| Formula | System | Method | Remark | Result |
|---|---|---|---|---|
| a free-standing (111) film of 5 cation layers cut from monoclinic (P21/c) Hf0.5Zr0.5O2 | Hf and Zr in alternate planes, with 1 × (O replaced by 2 F) on each face per 49 Å² cell | r²SCAN+rVV10 | not checked against measurements | layer-averaged bond length for cation layer 1 (layer 1 at the face with the higher vacuum level) 2.106 angstrom; layer-averaged bond length for cation layer 2 (layer 1 at the face with the higher vacuum level) 2.134 angstrom; layer-averaged bond length for cation layer 3 (layer 1 at the face with the higher vacuum level) 2.133 angstrom; layer-averaged bond length for cation layer 4 (layer 1 at the face with the higher vacuum level) 2.134 angstrom; layer-averaged bond length for cation layer 5 (layer 1 at the face with the higher vacuum level) 2.108 angstrom |
| M-phase (P21/c) ZrO₂ (1̄11) film with 2 layers of metal ions and vacuum on both sides | with 4 × (O replaced by 2 F) on each face per 44 Å² cell | r²SCAN+rVV10 | not checked against measurements; it may have no barrier to the lower form; only metastable | layer-averaged bond length for cation layer 1 (layer 1 at the face with the higher vacuum level) 2.109 angstrom; layer-averaged bond length for cation layer 2 (layer 1 at the face with the higher vacuum level) 2.102 angstrom |
| substrate-free film of 10 cation planes cut parallel to (110) from a halite-type MgO crystal (Fm-3m) | 2×2 cell, with 3 H2O taken up on each face per 50 Å² cell | r²SCAN+rVV10 | not checked against measurements; sensitive to the arrangement of H | layer-averaged bond length for cation layer 1 (layer 1 at the face with the higher vacuum level) 2.034 angstrom; layer-averaged bond length for cation layer 2 (layer 1 at the face with the higher vacuum level) 2.070 angstrom; layer-averaged bond length for cation layer 3 (layer 1 at the face with the higher vacuum level) 2.095 angstrom; layer-averaged bond length for cation layer 4 (layer 1 at the face with the higher vacuum level) 2.093 angstrom; layer-averaged bond length for cation layer 5 (layer 1 at the face with the higher vacuum level) 2.094 angstrom; layer-averaged bond length for cation layer 6 (layer 1 at the face with the higher vacuum level) 2.094 angstrom |
| substrate-free HfO₂ film with a thickness of 6 cation layers, cut parallel to the (011) plane of the polar Pca21 crystal | polar axis c, 1×2 cell, with 1 × (O²⁻ added on the positive face and O²⁻ taken off on the negative face) per 74 Å² cell | r²SCAN+rVV10 | not checked against measurements | bond length averaged over cation layer 1 counting inward from the face toward which the polarization points 2.060 angstrom; bond length averaged over cation layer 2 counting inward from the face toward which the polarization points 2.136 angstrom; bond length averaged over cation layer 3 counting inward from the face toward which the polarization points 2.147 angstrom; bond length averaged over cation layer 4 counting inward from the face toward which the polarization points 2.144 angstrom; bond length averaged over cation layer 5 counting inward from the face toward which the polarization points 2.130 angstrom; bond length averaged over cation layer 6 counting inward from the face toward which the polarization points 2.059 angstrom |
| 8-cation-layer unsupported (100) slab of anatase TiO₂ (space group I41/amd) | 2×1 cell, with 4 × (O replaced by 2 F) on each face per 72 Å² cell | r²SCAN+rVV10 | not checked against measurements | layer-averaged bond length for cation layer 1 (layer 1 outermost, both faces averaged) 1.904 angstrom; layer-averaged bond length for cation layer 2 (layer 1 outermost, both faces averaged) 1.935 angstrom; layer-averaged bond length for cation layer 3 (layer 1 outermost, both faces averaged) 1.945 angstrom; layer-averaged bond length for cation layer 4 (layer 1 outermost, both faces averaged) 1.944 angstrom |
| (112̄0)-cut slab of B4 (wurtzite, P63mc) ZnO with 3 cationic layers and vacuum on both sides | bare | r²SCAN+rVV10 | not checked against measurements | layer-averaged bond length for cation layer 1 (layer 1 outermost, both faces averaged) 1.895 angstrom; layer-averaged bond length for cation layer 2 (layer 1 outermost, both faces averaged) 1.970 angstrom |
| 5-cation-layer CeO₂(100) slab (fluorite, Fm-3m) in vacuum | bare | r²SCAN+rVV10 | not checked against measurements | layer-averaged bond length for cation layer 1 (layer 1 outermost, both faces averaged) 2.244 angstrom; layer-averaged bond length for cation layer 2 (layer 1 outermost, both faces averaged) 2.333 angstrom; layer-averaged bond length for cation layer 3 (layer 1 outermost, both faces averaged) 2.342 angstrom |
| unsupported (101) slab of rutile SnO₂ (space group P42/mnm) containing 6 cation layers | with 1 NH3 taken up on each face per 27 Å² cell | r²SCAN+rVV10 | not checked against measurements | layer-averaged bond length for cation layer 1 (layer 1 outermost, both faces averaged) 2.062 angstrom; layer-averaged bond length for cation layer 2 (layer 1 outermost, both faces averaged) 2.060 angstrom; layer-averaged bond length for cation layer 3 (layer 1 outermost, both faces averaged) 2.061 angstrom |